We ran RPBE on rescaled PBEsol geometries on adsorbed atomic F on the (100) surface of Cu [Fm-3m] (unreconstructed, with the step along [011], on the vicinal (9 -1 1) surface with terraces 11.4 Å wide, one F per 7.6 Å of step) (remark: not checked against measurements) and found that its binding energy to the step (from its best terrace site to its best step site, positive if it gathers at steps) is 0.29 eV, its change in the step energy per length (on moving the F from the terrace to the step) is -38 meV/Å, its log10 of the ratio of its best step site's occupancy to its best terrace site's (dilute Boltzmann estimate at 25 °C) is 4.9, its log10 of the ratio of its best step site's occupancy to its best terrace site's (dilute Boltzmann estimate at 200 °C) is 3.1 and its log10 of the ratio of its best step site's occupancy to its best terrace site's (dilute Boltzmann estimate at 400 °C) is 2.2.
We ran r2SCAN+rVV10 on rescaled PBEsol geometries on atomic sulfur adsorbed on the (111) surface of cubic Pt [Fm-3m] (close-packed A step (square microfacet), unreconstructed vicinal (557) surface, terrace width 13.6 Å, one S per 8.3 Å of step length) (remark: not checked against measurements) and found that its binding energy to the step (from its best terrace site to its best step site, positive if it gathers at steps) is 0.12 eV, its change in the step energy per length (on moving the S from the terrace to the step) is -14 meV/Å, its log10 of the ratio of its best step site's occupancy to its best terrace site's (dilute Boltzmann estimate at 25 °C) is 2.0, its log10 of the ratio of its best step site's occupancy to its best terrace site's (dilute Boltzmann estimate at 200 °C) is 1.3 and its log10 of the ratio of its best step site's occupancy to its best terrace site's (dilute Boltzmann estimate at 400 °C) is 0.9.
We ran r2SCAN+rVV10 on rescaled PBEsol geometries on a foreign Cu atom on the (0001) crystal face of hexagonal Ru [P6_3/mmc] (one Cu atom for each 8.1 Å of step, square-microfaceted close-packed A step, on a non-reconstructed (01-19) vicinal face whose terraces average 10.5 Å across and are bounded alternately by A and B steps) (remark: not checked against measurements) and found that its binding energy to the step (from its best terrace site to its best step site, positive if it gathers at steps) is 0.37 eV, its change in the step energy per length (on moving the Cu from the terrace to the step) is -46 meV/Å, its log10 of the ratio of its best step site's occupancy to its best terrace site's (dilute Boltzmann estimate at 25 °C) is 6.3, its log10 of the ratio of its best step site's occupancy to its best terrace site's (dilute Boltzmann estimate at 200 °C) is 4.0 and its log10 of the ratio of its best step site's occupancy to its best terrace site's (dilute Boltzmann estimate at 400 °C) is 2.8.
When a foreign In atom on the (110) crystal face of cubic Mo [Im-3m] (unreconstructed vicinal (5 4 -1) surface, steps along [1-11], terrace width 11.5 Å, one In atom per 8.1 Å of step length) is calculated with r2SCAN+rVV10 on rescaled PBEsol geometries (remark: not checked against measurements), the binding energy to the step (from its best terrace site to its best step site, positive if it gathers at steps) is 0.14 eV, the change in the step energy per length (on moving the In from the terrace to the step) is -17 meV/Å, the log10 of the ratio of its best step site's occupancy to its best terrace site's (dilute Boltzmann estimate at 25 °C) is 2.3, the log10 of the ratio of its best step site's occupancy to its best terrace site's (dilute Boltzmann estimate at 200 °C) is 1.5 and the log10 of the ratio of its best step site's occupancy to its best terrace site's (dilute Boltzmann estimate at 400 °C) is 1.0.
When a foreign Au atom on the (111) crystal face of cubic Ni [Fm-3m] (close-packed B step (triangular riser) of the non-reconstructed (332) vicinal face, 11.3 Å terrace width, Au line density 1 per 7.3 Å of step) is calculated with RPBE on rescaled PBEsol geometries (remark: not checked against measurements), the binding energy to the step (from its best terrace site to its best step site, positive if it gathers at steps) is 0.24 eV, the change in the step energy per length (on moving the Au from the terrace to the step) is -32 meV/Å, the log10 of the ratio of its best step site's occupancy to its best terrace site's (dilute Boltzmann estimate at 25 °C) is 4.1, the log10 of the ratio of its best step site's occupancy to its best terrace site's (dilute Boltzmann estimate at 200 °C) is 2.6 and the log10 of the ratio of its best step site's occupancy to its best terrace site's (dilute Boltzmann estimate at 400 °C) is 1.8.